First-principles data

| Crystal | Symmetry | System | Theory | Remark | Result |
|---|---|---|---|---|---|
| bond scission in adsorbed SiH₂ yielding SiH* + H* on the Si/Ti-terminated (131) plane of the C54 polymorph of TiSi₂ (Miller indices for a < b < c) | - | - | harmonic transition-state theory on r2SCAN+rVV10//rev-vdW-DF2 | the same calculation in rev-vdW-DF2 missed its lab check on barriers | log10 of the forward rate constant in s⁻¹ (200 °C) 10.1; log10 of the forward rate constant in s⁻¹ (300 °C) 10.7; log10 of the forward rate constant in s⁻¹ (400 °C) 11.1; log10 of the backward rate constant in s⁻¹ (300 °C, per site at unit coverages) 11.4 |
| Y(Hf) substitutional point defect at the 180° domain wall with (010) wall plane in FE orthorhombic Pca2_1 HfO₂ | - | with the tetragonal pattern kept and the polar layers in register, at -1% biaxial strain across the polar axis, charge -1, defect at (0, 0, 0) of the non-polar parent's cell, one defect per 53 Å² of wall | HSE06 on r2SCAN+rVV10 geometries | not checked against measurements; the wall is held partway through a step, so it depends on the defects' spacing; uncorrected for its images' field, which can attract the wall | binding energy to the wall (positive if they attract) 0.070 eV |
| Ba-alloyed SrZrO₃ perovskite with 4 Ba on the Sr sublattice per 8 formula units | - | single quasirandom configuration, fully relaxed at zero pressure | HSE06 on r2SCAN+rVV10 geometries | not checked against measurements | energy relative to 0.5 perovskite SrZrO3 + 0.5 perovskite BaZrO3 55.6 meV per formula unit |
| gaseous Rh(C4H6) | - | name: (butadiene)rhodium | CCSD(T)//ωB97X-D3(BJ) | not checked against measurements | vertical ionization energy 6.35 eV; adiabatic ionization energy 6.12 eV; vertical electron affinity 0.48 eV |
| h-BN | P6₃/mmc | substitutional Cd on the B site (Cd_B) | r2SCAN+rVV10 | this charge state isn't settled | distance from the Cd atom to its nearest neighbour, N (charge +1) 2.17 Å; displacement of the Cd atom from the lattice site (charge +1) 1.36 Å; distance from the Cd atom to its nearest neighbour, N (charge 0) 2.07 Å; displacement of the Cd atom from the lattice site (charge 0) 1.29 Å; distance from the Cd atom to its nearest neighbour, N (charge -1) 2.07 Å; displacement of the Cd atom from the lattice site (charge -1) 1.23 Å |
| GaN | - | Ti interstitial (Tiᵢ), charge +2, spin 1, about C3v symmetry, nucleus: Ti with 6 N at 2.12 to 2.34 Å and 6 Ga at 2.34 to 2.65 Å, part of the defect and with the most spin | PBEsol on HSE06 geometries | - | net spin on the atom (in its Voronoi cell) 1.299 electrons |
| gas-phase ion-pair formation e⁻ + FeCp(NH2) → Fe(NH2)⁺ + Cp⁻ + e⁻ | - | - | PBE0-D3(BJ)//ωB97X-D3(BJ) | not checked against measurements | thermochemical threshold energy at 0 K 8.99 eV |
| gaseous CH2BrI | - | name: bromoiodomethane | CCSD(T)//ωB97X-D3(BJ) | not checked against measurements | adiabatic ionization energy (the cation is rearranged) 9.52 eV; adiabatic electron affinity (the anion is in loosely held pieces) 1.12 eV; anion vertical detachment energy (the anion is in loosely held pieces) 3.21 eV |
| corundum (Al₂O₃) | - | substitutional Na on the Al site (Na_Al), N_defect = 1e20 cm^-3, charge state -2, free-carrier scattering omitted | r2SCAN + T-matrix and Boltzmann transport | this method missed its lab check on dopants that give free carriers; the defect's scattering is probably a little low | mean phonon-defect scattering rate (2 THz) 0.36 ns⁻¹; mean phonon-defect scattering rate (3 THz) 1.8 ns⁻¹; mean phonon-defect scattering rate (4 THz) 6.2 ns⁻¹; mean phonon-defect scattering rate (6 THz) 57 ns⁻¹; mean phonon-defect scattering rate (8 THz) 110 ns⁻¹; mean phonon-defect scattering rate (12 THz) 150 ns⁻¹ |
| gas-phase reaction GeMe3(NEtMe) → GeMe3(NHMe) + C2H4 | - | - | CCSD(T)//PBE0-D3(BJ) | not checked against measurements | activation enthalpy at 298 K (one step) 257.5 kJ/mol |
| [FeF₂(OH)(H₂O)₃](aq) | - | geometry: octahedral, multiplicity: 6 | ωB97M-V/SMD//B3LYP-D4 with 12 explicit outer waters | - | total intrinsic atomic orbital charge on the outer waters 0.12 e |
| Al(CH₃CH(CH₂)CH₃)Cp* → Al(CH₃CH(CH₂)CH₃)* + Cp* on Al/Co-terminated CoAl(110) (* = adsorbed) | - | - | r2SCAN+rVV10//rev-vdW-DF2 | this method puts whole depositions too far uphill; the program warned about an electronic state; the slab's lower magnetic state isn't used | reaction energy (each species adsorbed separately) 0.21 eV |
| antipolar Pbca ZrO₂ (211) slab in vacuum (5 cation layers) | - | ε∥ = +3% (biaxial), both faces clean, (hkl) in the 10.1 × 5.3 × 5.1 Å setting | r2SCAN+rVV10 | the same calculation in HSE06 missed its lab check; the k-mesh can miss a band edge | ionisation energy (from the bulk band edge, mean of both faces) 6.81 eV |
| rutile TiO₂ with 2 Ti replaced by Zr in a supercell of 8 formula units | - | single SQS, zero stress, space group P1, ideal rutile axes with a ≤ b | GGA-PBEsol | the same calculation in PBEsol on the r2SCAN+rVV10 structure missed its lab check | optical permittivity along a 6.37; optical permittivity along b 6.38; optical permittivity along c 7.58 |
| wurtzite AlN with Ca on 4.17% of the cation sites and Hf on 4.17% of the cation sites | - | stress-free, one quasi-random Al44Ca2Hf2N48 cell | LDA | the same calculation in r2SCAN+rVV10 missed its lab check | optical permittivity perpendicular to c 4.68; optical permittivity along c 4.92 |
| dissociative attachment process e + MoHF₂ → H + MoF₂⁻ in the gas phase | - | - | B2GP-PLYP-D3(BJ)//ωB97X-D3(BJ) | not checked against measurements; a ground state's spin is unsure | thermochemical threshold energy at 0 K 1.25 eV |
| MoO₂I adsorbed on the Mo(110) surface precovered with 10.7 × 10^14 O atoms/cm² | - | surface cell area 1.12 nm² | optB88-vdW//rev-vdW-DF2 | the same calculation in rev-vdW-DF2 missed its lab check on clean surfaces; the layer rearranges into a higher form than its reference, and a lower one may exist; the layer has a lower arrangement that the search missed | adsorption energy (negative if bound) -4.08 eV |
| elementary step CCCCC* → CCCC* + C* on TaSi₂(101̄2) with Si termination | - | - | harmonic transition-state theory on optB88-vdW//rev-vdW-DF2 | the same calculation in rev-vdW-DF2 missed its lab check on barriers; the surface itself rearranges | log10 of the forward rate constant in s⁻¹ (200 °C) -0.3; log10 of the forward rate constant in s⁻¹ (300 °C) 2.0; log10 of the forward rate constant in s⁻¹ (400 °C) 3.6; log10 of the backward rate constant in s⁻¹ (300 °C, per site at unit coverages) -1.9 |
| transition state of the gas-phase abstraction Ru(acac)2(CO)2 + H → Ru(CH3C(O)CHC(CH2)O)(acac)(CO)2 + H2 | - | doublet path; acac: acetylacetonate | ωB97X-D3(BJ) | - | C-H distance (breaking bond) 1.32 Å; C-H Mayer bond order (breaking bond) 0.51; H-H distance (forming bond) 0.96 Å; H-H Mayer bond order (forming bond) 0.49 |
| gas-phase EI fragmentation pathway Co(CO)(NO)(PF₃) + e⁻ → [Co(CO)(NO)]⁺ + PF₃ + 2e⁻ | - | - | B2GP-PLYP-D3(BJ)//ωB97X-D3(BJ) | not checked against measurements | thermochemical threshold energy at 0 K 8.51 eV |
| Gd,F-codoped polar orthorhombic HfO₂ (Pca2₁) with Gd on 3.12% of cation sites and F on 1.56% of anion sites | - | cell relaxed to zero stress, single Hf₃₁GdO₆₃F SQS, all units switched together via the tetragonal structure | r2SCAN+rVV10 | - | mean travel of the anions relative to the cations 0.569 Å; effective charge of an anion over its travel -1.91 e |
| Nb | Im3̄m | Ta_Nb at the 1/2⟨111⟩ screw dislocation, b = 1/2⟨111⟩, line direction ⟨111⟩, defect spacing of 8.5 Å along the line | GGA-PBEsol | - | distance from Ta to its nearest atom (at the core) 2.77 Å; Löwdin charge of Ta (at the core) 0.09 e; distance of its best site from the core's centre 6.0 Å; excess Voronoi volume of its best site in the clean core 0.3 % |
| low-density a-InGaZnO₄ (ρ = 5.53 g/cm³) | - | In atom (neighbours O at 2.10, 2.17, 2.17, 2.23, 2.26 and 2.32 Å; nearest metal Zn at 3.03 Å; 4.86 Å from the defect) at an O vacancy (charge +1; the missing O was bonded to 2 In and 1 Zn; nearest metals In at 2.1 Å, In at 2.1 Å, Zn at 2.7 Å, Zn at 3.6 Å and Zn at 3.7 Å) | r²SCAN | not checked against measurements; a learned potential made the glass; it may ionize in a larger cell; this method's Ga and In couplings were 30 to 70% too small in two measured radicals; the isotropic part lacks core polarization; this form is never the stable one in HSE06 | isotropic ¹¹⁵In hyperfine coupling 212 MHz; principal ¹¹⁵In hyperfine value (smallest in size) 208 MHz; principal ¹¹⁵In hyperfine value (middle in size) 209 MHz; principal ¹¹⁵In hyperfine value (largest in size) 220 MHz |
| amorphous Si₃N₄ with 4.3×10¹⁴ cm⁻² NH₂ and 4.3×10¹⁴ cm⁻² NH | - | reaction N-H* + Ru(tmm)(CO)3 → N-Ru(CO)3(tmm·H)* (Ru(tmm)(CO)3 = tricarbonyl(trimethylenemethane)ruthenium) at a full inhibitor layer of HCOOH (bound by HCOOH + NH2* → CHO2* + NH3; 4.3 per nm²), 1.16 nm² surface unit cell, gas-phase pressure of 10 Pa | transition-state theory on r2SCAN+rVV10 | not checked against measurements; from a constrained structure, not a true saddle; its edge-sharing tetrahedra may be unusually reactive; one patch of a glass that a learned potential made; the slab has a lower form; the true top may be higher; with estimated vibrations | Arrhenius activation energy of the reaction from the adsorbed state (250 °C) 1.42 eV; log10 of the prefactor of the reaction from the adsorbed state in s⁻¹ (250 °C) 13.2; log10 of the rate constant of the reaction from the adsorbed state in s⁻¹ (250 °C) -0.5; log10 of the reverse rate constant in s⁻¹ (250 °C) 3.5; log10 of the forward rate per site in s⁻¹, ignoring the reverse reaction (250 °C) -9.0 |